## Nb5Mo3 (P4/mmm, no. 123), pressure: 20 GPa
r2SCAN results
reflectance at 589 nm: 61.00 %
real refractive index (193 nm): 1.105
extinction coefficient k at 193 nm: 3.399

## SrPd4O8 (R-3m, no. 166), under biaxial strain of +3% in the (0001) plane
PBEsol results
total energy per atom referenced to zero strain: 16.74 meV atom⁻¹
mean biaxial stress (tension positive): 5.967 GPa

## Zr2Mo2CN3 (Imm2)
HSE06 results
remark: doubtful: it includes the strain energy of another functional's geometry
enthalpy of formation: -0.72 eV atom⁻¹

## IrTi7 (Fm-3m)
LAK results
remark: doubtful: it includes the strain energy of another functional's geometry
enthalpy of formation: -0.10 eV atom⁻¹

## Sr2OTe (P4/nmm, no. 129)
LDA results
V/N: 25.5 A^3/atom

## TlHBr2 (I4/mcm, no. 140)
PET-OMat-S (machine-learned potential) results
bulk modulus K: 13 GPa

## B7NP6 (I-4m2, no. 119), biaxially strained by +3% in the (001) plane, cell otherwise fixed
r2SCAN results
directional harmonic mean hole mass ⟨1/m_h*⟩⁻¹: 0.334 m₀
total energy per atom referenced to zero strain: 25.98 meV atom⁻¹
mean biaxial stress (tension positive): 12.34 GPa

## Ca2ZnGe (Fm-3m, no. 225)
AM05 results
enthalpy of formation: -0.45 eV atom⁻¹

## Sr2CaMgCl8 (Pmmm, no. 47)
LDA results
computed E_gap: 4.18 eV

## cubic Laves phase LaFe2
PBEsol results
bulk modulus K: 95 GPa

## Ni2AgCu5 (C2/m, no. 12), biaxially strained by +2% in the (010) plane, cell otherwise fixed
r2SCAN results
density of states within about 0.2 eV of the Fermi energy: 0.487 states/eV per atom
DOS spin polarization near E_F: -27.68 %
maximum local spin moment: 0.475 Bohr magnetons

## R-niobium pentoxide, +2.4% [001] uniaxial strain, lateral dimensions fixed
vdW-DF3-opt1 results
m_e*: 0.72 m₀
experimental value: Nb2O5 (α): electron mass = 4 m_e (oxygen-deficient, n-type, Seebeck effect)

## C5H8F4N2O (C2/c, no. 15)
LDA results
remark: doubtful: it includes the strain energy of another functional's geometry
enthalpy of formation: -0.36 eV atom⁻¹

## ScCu2O4 (I4_1/a, no. 88)
MACE-MPA-0 (machine-learned potential) results
remark: without LO-TO splitting
highest-frequency Γ mode without LO–TO splitting: 571 cm^-1

## VNi2Te6 (C2/m)
HSE06+D3(BJ) results
density of states within about 0.2 eV of the Fermi energy: 0.256 states/eV per atom
DOS spin polarization near E_F: 29.73 %
maximum local spin moment: 2.025 Bohr magnetons

## Ir5Al (P4/mmm, no. 123), with the lattice vectors of Au5Al
PBEsol results
density of states within about 0.2 eV of the Fermi energy: 1.385 states/eV per atom

## Ge6SSe4Te (Cm, no. 8)
HSE06 results
computed minimum direct band gap: 0.662 eV

## C5H8Cl8Ta2O5 (P2_1/c, no. 14)
r2SCAN+D3(BJ) results
enthalpy of formation: -1.10 eV atom⁻¹

## AuCoO2 (P6_3/mmc, no. 194), uniaxial [0001] strain of -1.5%
MS-PBEl results
computed E_gap: 0.41 eV

## LiGeBiS3 (P3m1, no. 156)
MACE-MPA-0 (machine-learned potential) results
Hill shear modulus: 19.03 GPa
Hill-averaged Young's modulus: 50.48 GPa
C11: 81.70 GPa
C12: 37.54 GPa
C13: 32.46 GPa
C33: 70.01 GPa

## C2H12F6N6Ti (C2/m), +2.4% biaxial strain in the (001) plane
r2SCAN+D3(BJ) results
V/N: 9.6 A^3/atom

## RuAgCu2 (P2/m, no. 10)
optB86b-vdW results
V/N: 13.7 A^3/atom

## SrMgAl3 (I-4m2, no. 119)
HSE06 results
V/N: 23.6 A^3/atom

## SrCu4Ge3 (P4/mmm)
LAK results
remark: doubtful: it includes the strain energy of another functional's geometry
enthalpy of formation: -0.14 eV atom⁻¹